Relaxed structures from a DFT study of interstitial Au in HfZrO4 (P21)

They can include metastable forms and reference structures, such as a clean host or a free molecule. Learned potentials proposed many of the starting structures, and made any amorphous part.

A periodic cell (AuHf32O128Zr32, charge +1), relaxed in r2SCAN:
193
Lattice="10.1016 -10.1551 -0.0009 -10.1016 -10.1551 0.0009 -10.097 0 -10.5312" pbc="T T T"
Hf -13.971 -15.231 -10.351
Hf -9.289 -14.983 -10.423
Hf -13.946 -10.214 -10.379
Hf -8.923 -10.119 -10.361
Hf -3.863 -10.134 -10.365
Hf -19.043 -10.155 -10.322
Hf -13.962 -5.117 -10.341
Hf -8.921 -5.067 -10.346
Au -6.983 -15.946 -10.027
O -7.931 -1.873 -9.872
O -7.852 -17.838 -9.811
O -12.986 -11.969 -9.817
O -7.906 -11.908 -9.814
O -2.848 -11.937 -9.839
O -12.913 -6.882 -9.828
O -7.898 -6.873 -9.828
O -2.808 -6.868 -9.822
O -15.308 -8.904 -9.38
O -5.273 -13.928 -9.314
O -10.461 -13.838 -9.272
O -10.293 -8.852 -9.326
O -5.236 -8.868 -9.339
O -0.237 -8.868 -9.285
O -10.294 -3.79 -9.324
O -5.247 -3.807 -9.322
O -10.171 -16.443 -9.151
O -0.199 -11.415 -9.16
O -15.343 -11.436 -9.125
O -10.295 -11.367 -9.145
O -5.232 -11.396 -9.144
O -10.276 -6.324 -9.123
O -5.218 -6.343 -9.121
O -5.051 -16.41 -8.937
O -13.025 -14.554 -8.57
O -2.876 -14.486 -8.622
O -8.04 -14.448 -8.57
O -12.985 -9.475 -8.623
O -2.901 -9.456 -8.607
O -7.945 -9.429 -8.604
O -7.947 -4.378 -8.587
O -8.05 -19.881 -8.477
Zr -3.854 -12.666 -8.088
Zr -8.917 -7.589 -8.062
Zr -3.86 -7.603 -8.065
Zr -8.904 -2.506 -8.076
Zr -8.913 -17.835 -8.007
Zr -13.982 -12.703 -8.035
Zr -8.926 -12.629 -8.04
Zr -13.927 -7.642 -8.031
Zr -11.301 -15.221 -7.692
Zr -16.335 -10.194 -7.715
Zr -11.281 -10.131 -7.726
Zr -6.231 -10.129 -7.742
Zr -1.185 -10.149 -7.739
Zr -6.235 -5.07 -7.73
Zr -11.275 -5.042 -7.736
Zr -6.212 -15.166 -7.577
O -7.217 -17.037 -7.194
O -12.264 -11.981 -7.182
O -7.202 -11.976 -7.174
O -2.15 -11.984 -7.191
O -12.26 -6.889 -7.177
O -7.197 -6.909 -7.193
O -2.136 -6.91 -7.193
O -7.169 -1.895 -7.178
O -14.981 -8.882 -6.674
O -9.923 -8.868 -6.66
O -4.867 -8.877 -6.694
O -9.905 -3.793 -6.674
O -9.927 -13.944 -6.642
O -4.827 -13.933 -6.626
O 0.183 -8.886 -6.642
O -4.864 -3.81 -6.643
O -9.911 -16.497 -6.455
O -14.956 -11.422 -6.452
O -9.91 -11.405 -6.462
O -4.847 -11.408 -6.489
O 0.205 -11.414 -6.472
O -9.904 -6.331 -6.468
O -4.845 -6.346 -6.462
O -4.885 -16.485 -6.382
O -2.186 -14.499 -5.952
O -12.319 -9.391 -5.97
O -7.254 -9.41 -5.973
O -2.191 -9.398 -5.987
O 2.851 -9.408 -5.959
O -2.202 -4.337 -5.951
O -7.256 -14.455 -5.919
O -7.235 -4.356 -5.942
Hf -6.226 -17.781 -5.41
Hf -11.28 -12.681 -5.428
Hf -6.206 -12.664 -5.427
Hf -1.161 -12.692 -5.442
Hf -11.275 -7.598 -5.437
Hf -6.222 -7.623 -5.446
Hf -1.167 -7.609 -5.428
Hf -6.216 -2.552 -5.419
Hf -8.952 -15.228 -5.08
Hf -3.87 -15.23 -5.075
Hf -13.972 -10.161 -5.08
Hf -3.845 -10.157 -5.131
Hf -8.936 -10.135 -5.101
Hf 1.176 -10.149 -5.095
Hf -8.927 -5.067 -5.109
Hf -3.884 -5.077 -5.092
O -2.831 -11.963 -4.566
O 2.205 -11.954 -4.565
O -7.906 -6.876 -4.578
O -2.849 -6.869 -4.575
O 2.2 -6.869 -4.572
O -2.863 -1.814 -4.552
O -2.837 -17.018 -4.545
O -7.865 -11.899 -4.541
O -5.259 -13.968 -4.053
O -0.185 -13.951 -4.07
O -10.306 -8.87 -4.058
O -5.231 -8.912 -4.122
O -0.182 -8.87 -4.066
O 4.868 -8.886 -4.064
O -0.212 -3.796 -4.052
O -5.258 -3.826 -4.042
O -0.19 -16.487 -3.876
O -5.185 -11.462 -3.916
O -10.284 -11.414 -3.873
O -0.171 -11.411 -3.863
O -5.234 -6.359 -3.866
O -0.184 -6.335 -3.864
O -5.224 -16.509 -3.823
O 4.871 -11.435 -3.849
O -7.956 -9.436 -3.355
O -2.855 -9.439 -3.389
O -2.883 -19.611 -3.338
O -7.977 -14.556 -3.329
O -2.907 -14.523 -3.329
O 2.158 -14.537 -3.326
O 2.164 -9.438 -3.346
O -2.909 -4.385 -3.328
Zr -3.862 -17.766 -2.782
Zr -8.94 -12.706 -2.797
Zr -3.873 -12.702 -2.79
Zr 1.208 -12.654 -2.814
Zr -8.944 -7.598 -2.829
Zr -3.832 -7.626 -2.834
Zr 1.195 -7.591 -2.796
Zr -3.87 -2.549 -2.776
Zr -6.275 -10.3 -2.609
Zr -6.239 -15.223 -2.458
Zr -1.221 -15.223 -2.508
Zr -11.274 -10.143 -2.458
Zr -1.161 -10.114 -2.486
Zr 3.873 -10.13 -2.469
Zr -6.23 -5.114 -2.499
Zr -1.188 -5.071 -2.456
O -7.158 -12.143 -1.999
O -7.204 -6.992 -1.974
O -2.137 -17.066 -1.922
O -2.184 -11.94 -1.927
O 2.894 -11.94 -1.918
O -2.131 -6.93 -1.941
O 2.905 -6.922 -1.926
O -2.151 -1.83 -1.925
O -4.84 -9.046 -1.55
O -4.85 -13.994 -1.391
O 0.071 -13.862 -1.442
O -9.889 -8.858 -1.379
O 0.192 -8.86 -1.405
O 5.246 -8.89 -1.401
O -4.944 -3.854 -1.379
O 0.172 -3.799 -1.391
O -4.84 -16.513 -1.183
O 0.196 -16.432 -1.201
O -4.85 -11.487 -1.216
O -9.891 -11.408 -1.205
O 0.201 -11.381 -1.212
O 5.265 -11.427 -1.202
O -4.803 -6.456 -1.21
O 0.204 -6.326 -1.197
O -7.197 -9.736 -0.783
O -2.186 -14.487 -0.682
O 2.658 -14.301 -0.75
O -2.193 -9.426 -0.705
O 2.862 -9.407 -0.697
O 7.92 -9.399 -0.699
O 2.868 -4.383 -0.681
O -2.22 -4.334 -0.701
Hf -6.18 -8.02 -0.41
Hf -1.155 -17.766 -0.165
Hf -6.228 -12.718 -0.172
Hf -1.234 -12.582 -0.2
Hf 3.881 -12.617 -0.156
Hf -1.155 -7.603 -0.17
Hf 3.879 -7.607 -0.165
Hf -1.171 -2.533 -0.168

A periodic cell (AuHf32O128Zr32, charge -1), relaxed in r2SCAN with forces of up to 0.21 eV/Å left:
193
Lattice="10.1016 -10.1551 -0.0009 -10.1016 -10.1551 0.0009 -10.097 0 -10.5312" pbc="T T T"
Hf -9.187 -14.983 -10.457
Hf -13.979 -10.162 -10.379
Hf -8.913 -10.098 -10.355
Hf -13.974 -15.22 -10.342
Hf -19.034 -10.119 -10.289
Hf -3.856 -10.111 -10.348
Hf -13.956 -5.114 -10.337
Hf -8.915 -5.053 -10.339
Au -6.822 -15.879 -10.145
O -8.232 -18.247 -10.041
O -7.935 -1.904 -9.86
O -12.995 -11.942 -9.82
O -2.825 -11.898 -9.829
O -7.855 -11.792 -9.752
O -12.884 -6.886 -9.835
O -7.894 -6.85 -9.821
O -2.793 -6.864 -9.814
O -10.417 -13.853 -9.295
O -5.244 -13.862 -9.337
O -15.367 -8.842 -9.342
O -10.293 -8.843 -9.324
O -5.243 -8.837 -9.334
O -10.273 -3.779 -9.326
O -5.246 -3.781 -9.32
O -10.143 -16.451 -9.167
O -0.368 -8.903 -9.238
O -15.349 -11.402 -9.129
O -10.296 -11.364 -9.128
O -5.213 -11.358 -9.13
O -0.193 -11.417 -9.135
O -10.272 -6.309 -9.12
O -5.211 -6.323 -9.105
O -4.841 -16.289 -8.793
O -13.007 -14.53 -8.57
O -8.011 -14.383 -8.58
O -2.816 -14.418 -8.646
O -12.994 -9.474 -8.629
O -2.94 -9.465 -8.566
O -7.941 -9.379 -8.589
O -7.944 -4.383 -8.568
O -8.082 -19.975 -8.382
Zr -8.912 -17.888 -8.094
Zr -3.852 -12.652 -8.09
Zr -8.914 -7.566 -8.056
Zr -3.853 -7.596 -8.057
Zr -8.891 -2.489 -8.072
Zr -13.981 -12.684 -8.047
Zr -8.915 -12.613 -8.046
Zr -13.911 -7.644 -7.995
Zr -11.271 -15.219 -7.714
Zr -16.336 -10.201 -7.68
Zr -1.198 -10.154 -7.71
Zr -11.282 -10.126 -7.733
Zr -6.237 -10.119 -7.747
Zr -6.225 -5.055 -7.716
Zr -11.269 -5.018 -7.736
Zr -6.234 -15.199 -7.638
O -7.205 -17.115 -7.273
O -12.266 -11.972 -7.179
O -2.146 -11.988 -7.161
O -7.206 -11.95 -7.155
O -12.254 -6.859 -7.163
O -7.189 -6.896 -7.189
O -2.131 -6.895 -7.191
O -7.145 -1.928 -7.155
O -4.836 -13.946 -6.655
O -9.926 -8.861 -6.668
O -4.875 -8.871 -6.687
O -9.896 -3.786 -6.671
O -9.927 -13.93 -6.649
O -14.974 -8.889 -6.648
O 0.197 -8.875 -6.638
O -4.846 -3.805 -6.639
O -9.908 -16.478 -6.468
O -9.919 -11.394 -6.457
O -4.843 -11.406 -6.479
O -9.896 -6.327 -6.47
O -4.836 -6.343 -6.454
O -14.94 -11.422 -6.448
O 0.205 -11.416 -6.434
O -4.928 -16.499 -6.324
O -12.323 -9.373 -5.981
O -7.253 -9.407 -5.961
O -2.192 -9.379 -5.968
O -2.188 -4.338 -5.952
O -7.26 -14.467 -5.939
O -2.183 -14.496 -5.944
O 2.877 -9.454 -5.91
O -7.218 -4.362 -5.924
Hf -6.242 -17.794 -5.398
Hf -11.281 -12.679 -5.43
Hf -6.204 -12.675 -5.443
Hf -1.136 -12.701 -5.405
Hf -11.267 -7.587 -5.436
Hf -6.22 -7.623 -5.444
Hf -1.147 -7.596 -5.434
Hf -6.202 -2.555 -5.397
Hf -8.955 -15.217 -5.094
Hf -3.884 -15.227 -5.088
Hf -3.84 -10.157 -5.12
Hf 1.185 -10.185 -5.052
Hf -13.967 -10.149 -5.076
Hf -8.931 -10.141 -5.1
Hf -8.915 -5.077 -5.108
Hf -3.868 -5.076 -5.087
O -7.866 -11.913 -4.551
O -2.806 -11.948 -4.55
O -7.93 -6.917 -4.605
O -2.843 -6.868 -4.568
O 2.196 -6.851 -4.595
O -2.832 -17.008 -4.541
O 2.224 -12.002 -4.518
O -2.855 -1.803 -4.545
O -5.26 -13.965 -4.062
O -0.156 -13.975 -4.07
O -10.304 -8.876 -4.075
O -5.224 -8.912 -4.111
O -0.182 -8.883 -4.066
O 4.891 -8.858 -4.06
O -0.213 -3.791 -4.051
O -5.242 -3.821 -4.029
O -0.202 -16.5 -3.891
O -5.177 -11.468 -3.919
O -10.282 -11.417 -3.874
O -5.234 -6.356 -3.872
O -0.179 -6.331 -3.871
O -5.218 -16.495 -3.791
O -0.123 -11.438 -3.8
O 4.885 -11.408 -3.846
O -2.86 -9.461 -3.362
O 2.19 -9.377 -3.356
O -2.88 -19.595 -3.339
O -7.985 -14.562 -3.332
O 2.175 -14.635 -3.323
O -2.911 -14.515 -3.337
O -7.972 -9.481 -3.338
O -2.902 -4.372 -3.324
Zr -3.849 -17.74 -2.772
Zr -8.936 -12.7 -2.795
Zr -3.861 -12.697 -2.783
Zr -8.957 -7.615 -2.84
Zr -3.838 -7.636 -2.803
Zr 1.194 -7.58 -2.798
Zr -3.881 -2.539 -2.767
Zr 1.314 -12.758 -2.684
Zr -6.255 -10.297 -2.609
Zr -6.241 -15.202 -2.458
Zr -1.229 -15.23 -2.515
Zr -11.282 -10.155 -2.456
Zr -1.146 -10.145 -2.484
Zr 3.896 -10.059 -2.469
Zr -6.206 -5.176 -2.454
Zr -1.187 -5.069 -2.452
O -7.153 -7.111 -2.055
O -7.125 -12.197 -2.036
O -2.097 -6.939 -1.961
O -2.132 -17.056 -1.906
O -2.176 -11.943 -1.919
O 2.913 -11.763 -1.928
O 2.904 -6.901 -1.931
O -2.15 -1.838 -1.922
O -0.022 -13.89 -1.461
O -4.891 -9.015 -1.504
O -4.855 -13.98 -1.392
O -9.943 -8.867 -1.419
O 0.199 -8.87 -1.416
O 5.259 -8.852 -1.386
O -4.986 -3.831 -1.38
O 0.18 -3.796 -1.391
O -4.715 -6.435 -1.251
O -4.839 -16.491 -1.171
O 0.23 -16.433 -1.232
O -4.823 -11.476 -1.226
O -9.889 -11.405 -1.197
O 0.217 -11.409 -1.157
O 5.286 -11.402 -1.198
O 0.218 -6.321 -1.195
O 2.416 -13.91 -0.898
O -7.163 -9.915 -0.777
O -2.232 -14.475 -0.688
O -2.206 -9.417 -0.706
O 7.907 -9.389 -0.701
O 2.86 -9.343 -0.691
O 2.877 -4.381 -0.667
O -2.213 -4.323 -0.708
Hf -6.371 -8.071 -0.364
Hf -1.12 -17.761 -0.16
Hf -6.231 -12.691 -0.183
Hf -1.242 -12.603 -0.185
Hf 3.861 -12.575 -0.174
Hf -1.154 -7.604 -0.18
Hf 3.88 -7.574 -0.155
Hf -1.163 -2.52 -0.156

A periodic cell (AuHf32O128Zr32, charge -3), relaxed in r2SCAN with forces of up to 0.10 eV/Å left:
193
Lattice="10.1016 -10.1551 -0.0009 -10.1016 -10.1551 0.0009 -10.097 0 -10.5312" pbc="T T T"
Hf -13.987 -15.23 -10.38
Hf -8.941 -15.124 -10.391
Hf -13.99 -10.164 -10.388
Hf -8.929 -10.114 -10.354
Hf -3.881 -10.145 -10.35
Hf -13.973 -5.052 -10.331
Hf -8.919 -5.004 -10.317
O -8.176 -2.392 -10.033
O -2.919 -12.021 -9.877
O -7.93 -6.92 -9.852
O -12.896 -11.953 -9.829
O -7.892 -11.901 -9.834
O -12.942 -6.868 -9.82
O -2.893 -6.912 -9.849
O -7.861 -16.781 -9.744
O -10.287 -13.865 -9.326
O -5.26 -13.932 -9.326
O -0.345 -11.399 -9.307
O -15.307 -8.874 -9.348
O -5.262 -8.865 -9.325
O -10.305 -8.845 -9.323
O -0.238 -8.761 -9.252
O -10.372 -3.802 -9.27
O -5.247 -3.81 -9.325
O -10.392 -16.351 -9.201
O -5.221 -16.47 -9.085
O -15.212 -11.472 -9.134
O -10.269 -11.358 -9.137
O -5.244 -11.397 -9.119
O -10.287 -6.321 -9.124
O -5.244 -6.335 -9.124
O -13 -14.546 -8.622
O -2.914 -14.548 -8.57
O -7.958 -14.437 -8.589
O -13 -9.459 -8.593
O -2.912 -9.474 -8.593
O -7.955 -9.439 -8.587
O -7.995 -4.531 -8.519
Au -8.266 -19.899 -8.231
Zr -8.963 -17.392 -8.064
Zr -13.918 -12.741 -8.061
Zr -3.846 -12.663 -8.068
Zr -8.912 -12.619 -8.065
Zr -13.939 -7.577 -8.066
Zr -8.905 -7.566 -8.067
Zr -3.864 -7.599 -8.068
Zr -8.891 -2.462 -8.109
Zr -1.131 -10.114 -7.773
Zr -11.3 -15.151 -7.711
Zr -6.234 -15.164 -7.725
Zr -16.052 -10.267 -7.7
Zr -11.275 -10.11 -7.735
Zr -6.227 -10.116 -7.726
Zr -6.235 -5.052 -7.711
Zr -11.251 -5.031 -7.709
O -6.99 -2.124 -7.259
O -12.216 -12.001 -7.202
O -7.178 -11.963 -7.198
O -2.139 -11.997 -7.213
O -12.23 -6.919 -7.174
O -7.185 -6.946 -7.176
O -2.172 -6.87 -7.187
O -7.253 -16.891 -7.09
O -9.903 -13.913 -6.667
O -4.862 -13.934 -6.66
O -9.902 -8.851 -6.67
O -4.864 -8.868 -6.66
O -14.878 -8.858 -6.609
O 0.217 -8.797 -6.618
O -9.885 -3.776 -6.624
O -4.811 -3.831 -6.641
O -4.845 -16.486 -6.472
O -9.891 -11.383 -6.495
O -4.831 -11.393 -6.472
O -4.841 -6.345 -6.453
O -10.001 -16.418 -6.421
O -14.848 -11.449 -6.412
O 0.141 -11.39 -6.434
O -9.887 -6.323 -6.444
O -2.194 -14.483 -5.957
O -2.203 -9.385 -5.976
O -2.203 -4.301 -5.954
O -7.236 -14.446 -5.934
O 2.936 -9.483 -5.899
O -12.254 -9.435 -5.933
O -7.23 -9.422 -5.936
O -7.183 -4.448 -5.877
Hf -6.224 -17.771 -5.451
Hf -11.252 -12.658 -5.44
Hf -6.202 -12.658 -5.435
Hf -1.158 -12.684 -5.437
Hf -11.23 -7.603 -5.399
Hf -6.217 -7.598 -5.412
Hf -1.196 -7.612 -5.419
Hf -6.221 -2.576 -5.432
Hf -8.905 -15.236 -5.104
Hf -3.869 -15.231 -5.101
Hf -13.953 -10.117 -5.057
Hf -8.923 -10.149 -5.105
Hf -3.881 -10.118 -5.094
Hf 1.178 -10.125 -5.088
Hf -3.87 -5.074 -5.083
Hf -8.921 -5.094 -5.044
O -2.842 -17.033 -4.565
O -7.942 -12.01 -4.637
O 2.198 -11.954 -4.614
O -2.84 -11.924 -4.576
O 2.172 -6.933 -4.588
O -7.894 -6.947 -4.497
O -2.862 -6.874 -4.541
O -2.815 -1.761 -4.537
O -5.223 -13.944 -4.073
O -10.255 -8.886 -4.068
O -5.234 -8.845 -4.055
O -5.197 -3.773 -4.051
O -0.187 -3.812 -4.083
O -0.19 -13.95 -4.048
O -0.22 -8.874 -4.04
O 4.848 -8.852 -4.038
O -5.241 -16.482 -3.882
O -10.299 -11.431 -3.93
O -5.236 -11.387 -3.888
O -0.159 -11.401 -3.862
O 4.883 -11.392 -3.857
O -0.156 -16.503 -3.827
O -5.223 -6.303 -3.838
O -0.187 -6.346 -3.85
O 2.188 -14.448 -3.353
O -2.903 -19.564 -3.334
O -8.001 -14.665 -3.333
O -2.878 -14.55 -3.344
O -7.951 -9.637 -3.305
O 2.127 -9.464 -3.317
O -2.903 -9.439 -3.325
O -2.874 -4.353 -3.333
Zr -8.91 -12.749 -2.874
Zr -3.883 -17.727 -2.786
Zr -3.842 -12.684 -2.822
Zr 1.198 -12.654 -2.808
Zr -3.909 -7.606 -2.767
Zr 1.184 -7.59 -2.785
Zr -3.858 -2.503 -2.798
Zr -8.785 -7.714 -2.626
Zr -6.232 -15.198 -2.465
Zr -1.164 -15.247 -2.47
Zr -11.31 -10.168 -2.518
Zr -1.18 -10.133 -2.469
Zr 3.874 -10.11 -2.467
Zr -1.182 -5.083 -2.453
Zr -6.241 -10.273 -2.367
Zr -6.205 -4.97 -2.45
O -7.042 -12.401 -2.17
O -2.083 -12.014 -1.975
O 2.932 -6.968 -1.966
O -2.177 -17.04 -1.915
O 2.912 -11.955 -1.944
O -2.158 -6.921 -1.92
O -7.194 -6.637 -1.91
O -2.152 -1.838 -1.916
O -4.833 -13.977 -1.391
O 0.192 -13.951 -1.421
O -9.852 -11.476 -1.377
O -10.094 -8.92 -1.447
O -4.972 -8.882 -1.376
O 0.175 -8.865 -1.389
O 5.232 -8.856 -1.393
O -4.831 -3.759 -1.367
O 0.178 -3.823 -1.399
O -4.654 -11.468 -1.302
O -4.855 -16.49 -1.217
O 0.226 -16.52 -1.168
O 0.223 -11.395 -1.2
O 5.245 -11.381 -1.214
O -4.84 -6.322 -1.166
O 0.21 -6.33 -1.179
O -7.739 -8.712 -0.956
O -2.186 -14.489 -0.685
O 2.843 -14.365 -0.697
O -2.216 -9.404 -0.7
O 2.859 -9.412 -0.688
O 7.857 -9.439 -0.702
O 2.928 -4.534 -0.68
O -2.193 -4.375 -0.682
O -6.829 -10.746 -0.414
Hf -1.182 -17.789 -0.16
Hf -6.264 -12.731 -0.227
Hf -1.169 -12.667 -0.195
Hf 3.888 -12.634 -0.159
Hf -1.164 -7.585 -0.165
Hf 3.866 -7.591 -0.17
Hf -1.165 -2.536 -0.175
Hf -8.772 -10.318 -0.093
Hf -6.289 -7.543 -0.136

A periodic cell (AuHf32O128Zr32, charge -2, atomic moments summing to 0.7 μB), relaxed in r2SCAN:
193
Lattice="10.1016 -10.1551 -0.0009 -10.1016 -10.1551 0.0009 -10.097 0 -10.5312" pbc="T T T"
Hf -13.995 -15.23 -10.383
Hf -8.933 -15.145 -10.381
Hf -14 -10.16 -10.386
Hf -3.886 -10.149 -10.351
Hf -8.928 -10.12 -10.346
Hf -13.962 -5.046 -10.337
Hf -8.917 -5.015 -10.319
O -8.158 -2.406 -10.007
O -2.895 -12.017 -9.862
O -7.93 -6.928 -9.852
O -12.906 -11.951 -9.838
O -7.891 -11.906 -9.829
O -12.945 -6.881 -9.824
O -2.885 -6.912 -9.842
O -7.849 -16.801 -9.707
O -10.29 -13.883 -9.323
O -5.251 -13.936 -9.326
O -0.295 -11.382 -9.288
O -15.367 -8.87 -9.318
O -10.313 -8.851 -9.316
O -5.257 -8.867 -9.324
O -0.207 -8.764 -9.265
O -10.372 -3.802 -9.264
O -5.252 -3.806 -9.328
O -10.371 -16.365 -9.175
O -5.212 -16.468 -9.106
O -15.225 -11.464 -9.127
O -10.273 -11.368 -9.132
O -5.235 -11.402 -9.112
O -10.293 -6.323 -9.128
O -5.244 -6.337 -9.126
O -2.911 -14.558 -8.569
O -13.004 -14.55 -8.624
O -7.956 -14.441 -8.589
O -13.03 -9.463 -8.587
O -2.905 -9.47 -8.592
O -7.955 -9.441 -8.581
O -8.008 -4.55 -8.506
Au 1.834 -9.844 -8.213
Zr -9 -17.464 -8.06
Zr -13.917 -12.746 -8.069
Zr -3.847 -12.673 -8.063
Zr -8.914 -12.625 -8.065
Zr -13.934 -7.564 -8.068
Zr -8.905 -7.568 -8.065
Zr -3.871 -7.596 -8.064
Zr -8.896 -2.518 -8.106
Zr -1.162 -10.122 -7.765
Zr -11.303 -15.152 -7.71
Zr -6.248 -15.199 -7.742
Zr -15.992 -10.239 -7.679
Zr -11.281 -10.116 -7.732
Zr -6.23 -10.12 -7.72
Zr -6.23 -5.056 -7.712
Zr -11.256 -5.042 -7.705
O -12.221 -12.009 -7.202
O -7.182 -11.964 -7.191
O -2.127 -11.991 -7.213
O -12.229 -6.923 -7.17
O -7.181 -6.949 -7.173
O -2.167 -6.88 -7.184
O -7.022 -2.079 -7.243
O -7.243 -16.974 -7.12
O -4.872 -13.954 -6.674
O -9.908 -13.92 -6.662
O -9.902 -8.855 -6.668
O -4.859 -8.874 -6.655
O -14.86 -8.855 -6.594
O 0.203 -8.807 -6.627
O -9.887 -3.784 -6.623
O -4.82 -3.824 -6.644
O -4.851 -16.49 -6.473
O -9.893 -11.384 -6.488
O -4.825 -11.41 -6.471
O 0.172 -11.384 -6.455
O -4.843 -6.344 -6.458
O -9.972 -16.427 -6.446
O -14.849 -11.449 -6.417
O -9.888 -6.327 -6.441
O -2.196 -14.476 -5.957
O -2.195 -9.395 -5.969
O -2.205 -4.309 -5.952
O -7.24 -14.477 -5.944
O 2.937 -9.481 -5.935
O -12.249 -9.442 -5.928
O -7.225 -9.429 -5.919
O -7.191 -4.433 -5.884
Hf -6.221 -17.765 -5.437
Hf -11.251 -12.66 -5.44
Hf -6.202 -12.68 -5.444
Hf -1.146 -12.683 -5.44
Hf -11.223 -7.612 -5.391
Hf -6.219 -7.603 -5.408
Hf -1.192 -7.609 -5.418
Hf -6.231 -2.574 -5.429
Hf -8.909 -15.241 -5.099
Hf -3.865 -15.239 -5.103
Hf -8.919 -10.153 -5.097
Hf -3.882 -10.128 -5.093
Hf 1.179 -10.127 -5.072
Hf -3.873 -5.08 -5.085
Hf -13.942 -10.122 -5.041
Hf -8.917 -5.105 -5.037
O -2.841 -17.042 -4.566
O -7.933 -12.012 -4.631
O -2.828 -11.932 -4.576
O 2.203 -11.943 -4.601
O 2.168 -6.938 -4.592
O -7.894 -6.952 -4.486
O -2.864 -6.883 -4.542
O -2.81 -1.76 -4.528
O -5.216 -13.954 -4.077
O -10.247 -8.89 -4.06
O -5.194 -3.775 -4.056
O -0.188 -3.815 -4.08
O -0.187 -13.954 -4.049
O -5.236 -8.856 -4.047
O -0.217 -8.877 -4.038
O 4.848 -8.86 -4.034
O -5.245 -16.485 -3.881
O -10.29 -11.438 -3.925
O -5.224 -11.404 -3.892
O -0.156 -11.401 -3.867
O 4.89 -11.398 -3.853
O -0.194 -6.349 -3.859
O -0.152 -16.511 -3.817
O -5.224 -6.311 -3.841
O 2.194 -14.448 -3.355
O -2.901 -19.563 -3.327
O -8.005 -14.675 -3.332
O -2.877 -14.562 -3.342
O -7.947 -9.639 -3.267
O 2.135 -9.459 -3.327
O -2.905 -9.446 -3.322
O -2.873 -4.359 -3.334
Zr -8.901 -12.759 -2.871
Zr -3.884 -17.726 -2.785
Zr -3.831 -12.696 -2.821
Zr 1.195 -12.662 -2.799
Zr -3.903 -7.611 -2.771
Zr 1.185 -7.591 -2.782
Zr -3.857 -2.51 -2.793
Zr -8.786 -7.714 -2.611
Zr -6.232 -15.196 -2.462
Zr -1.163 -15.249 -2.462
Zr -11.316 -10.185 -2.529
Zr -1.184 -10.14 -2.464
Zr 3.874 -10.119 -2.463
Zr -6.198 -4.968 -2.459
Zr -6.214 -10.294 -2.395
Zr -1.18 -5.082 -2.45
O -7.022 -12.436 -2.181
O -2.076 -12.027 -1.976
O 2.932 -6.972 -1.968
O -2.172 -17.048 -1.913
O 2.913 -11.966 -1.938
O -2.155 -6.922 -1.922
O -7.188 -6.637 -1.908
O -2.147 -1.844 -1.908
O -10.097 -8.942 -1.451
O -4.828 -13.978 -1.388
O 0.198 -13.963 -1.412
O -9.844 -11.484 -1.367
O -4.989 -8.879 -1.363
O 0.173 -8.873 -1.387
O 5.238 -8.867 -1.391
O -4.828 -3.763 -1.369
O 0.187 -3.827 -1.39
O -4.65 -11.466 -1.301
O -4.853 -16.493 -1.219
O 0.222 -16.539 -1.154
O 0.223 -11.403 -1.196
O 5.248 -11.389 -1.206
O -4.826 -6.318 -1.181
O 0.216 -6.333 -1.185
O -7.777 -8.663 -0.88
O -2.188 -14.495 -0.681
O 2.85 -14.384 -0.693
O -2.225 -9.409 -0.697
O 2.861 -9.421 -0.686
O 7.864 -9.449 -0.692
O 2.929 -4.544 -0.671
O -2.182 -4.367 -0.678
O -6.869 -10.748 -0.463
Hf -1.195 -17.8 -0.166
Hf -6.272 -12.73 -0.232
Hf -1.17 -12.674 -0.188
Hf 3.885 -12.643 -0.152
Hf -1.161 -7.59 -0.166
Hf 3.865 -7.598 -0.176
Hf -6.269 -7.509 -0.154
Hf -1.155 -2.534 -0.167
Hf -8.803 -10.274 -0.129
